crystal & theory & zero-phonon line [eV] \\
\hline
hBN:C [C_B at (0,0), (1,-1), (1,1) + C_N at (0,-1), (0,0), (1,1), strain (+1%, 0%)] & ΔSCF with r2SCAN (spin-purified singlet) & 1.819 \\